First-principles data

Formula  System  Method  Remark  Fraction of electrons reflected into another band
Si-terminated fluorite NiSi2(100) with a flat, clean surface  (1×1) surface cell  DFT (r2SCAN)  not checked against measurements  0.06